[HSE] CdWSe4 (Pnc2, no. 30) (remark: doubtful: it includes the strain energy of another functional's geometry): formation energy from the elements = -0.2 eV/atom